DFT results

- CaPbHgO2Cl2 (Cm): DFT-HSE06 elastic Debye temperature 199.9 K
- Cu3Au-type PtNi3, non-spin-polarized: HSEsol density of states within about 0.4 eV of the Fermi level 0.974 states/eV per atom
- Ge5Si8C (R3m), -1% biaxial strain in the (0001) plane: MACE-MPA-0 (machine-learned potential) energy relative to the unstrained cell 2.245 meV/atom, mean in-plane stress, positive in tension -1.809 GPa
- TiMnPd6 (P4/mmm): WC density of states within about 0.2 eV of the Fermi level 0.789 states/eV per atom, spin polarisation near the Fermi level 13.79 %, largest spin moment on one atom 3.814 μB